Calculated properties

We ran VASP (PBE) on Pd/Pd(100) at +2% strain, 450 K and 0.1 ML/s and found that its terrace barrier is 0.761 eV, its log10 of the islands per cm² is 12.50, its seed left bare at 1 ML is 27.9 % and its atoms swapped into the seed is 0.0 %.